Simulation summary

GGA-PBE predicts that Pd2Pt3 [R-3m] has a density of 17.16 g/cc, a mean nearest-neighbour distance of 2.788 angstrom, a unit cell dimension a of 2.788 angstrom, a cell parameter along the c axis of 34.41 angstrom and an avg. NN distance at the Pt site (12 neighbors) of 2.797 angstrom.
GGA-PBEsol predicts that ZnSiP2 (zinc silicon phosphide) [P3m1] has a density of 3.417 g/cc, a mean nearest-neighbour distance of 2.250 angstrom, a unit cell dimension a of 3.746 angstrom, a cell parameter along the c axis of 6.214 angstrom and an average distance from the P site to its first coordination shell of 2.330 angstrom. When ZnSiP2 (I-42d) is measured, the density is 3.39 g/cm³ (X-ray).
GGA-PBE gives AgCuAs2Te2 [Pmn2_1] a density of 5.779 g/cc, a mean nearest-neighbour distance of 2.528 angstrom, a unit cell dimension a of 4.294 angstrom, a unit-cell edge length b of 12.85 angstrom, a cell parameter along the c axis of 6.004 angstrom and an avg. NN distance at the Te site (4 neighbors) of 2.670 angstrom.
GGA-PBEsol gives MgSn3O4 [Pm] a density of 4.865 g/cc, a mean nearest-neighbour distance of 2.042 angstrom, a unit cell dimension a of 5.617 angstrom, a unit-cell edge length b of 3.318 angstrom, a cell parameter along the c axis of 8.455 angstrom and a β angle of the conventional unit cell of 105.8 °.
rev-vdW-DF2 predicts that B2NSb [P-6m2] has a density of 4.158 g/cc, a mean nearest-neighbour distance of 1.944 angstrom, a unit cell dimension a of 3.367 angstrom, a cell parameter along the c axis of 6.400 angstrom and an avg. NN distance at the Sb site (3 neighbors) of 1.944 angstrom.
GGA-PBE predicts that rock-salt nickel oxide (-2.4% (001) biaxial strain) (remark: doubtful) has a density of 6.956 g/cc, a mean nearest-neighbour distance of 2.052 angstrom, a shortest center-to-vertex distance in the Ni coordination polyhedron of 2.052 angstrom, a maximum distance from Ni to its first-shell neighbors of 2.117 angstrom and an out-of-plane strain ε_⊥ for the (001) orientation of 0.738 %. When unstrained NiO (bunsenite, Fm-3m) is measured, the density is 6.809 g/cm³ (X-ray density).
GGA-PBEsol gives ZrSe2 (zirconium diselenide) [Pca2_1] a density of 6.134 g/cc, a mean nearest-neighbour distance of 2.634 angstrom, a unit cell dimension a of 6.674 angstrom, a unit-cell edge length b of 6.335 angstrom, a cell parameter along the c axis of 6.381 angstrom and an average distance from the Se site to its first coordination shell of 2.736 angstrom. In experiments on ZrSe2 (P-3m1), the density is 5.47 g/cm³.
GGA-PBEsol predicts that TiGaO3 [R3c] has a density of 5.387 g/cc, a mean nearest-neighbour distance of 1.943 angstrom, a unit cell dimension a of 5.095 angstrom, a cell parameter along the c axis of 13.62 angstrom and an avg. NN distance at the Ti site (6 neighbors) of 2.035 angstrom.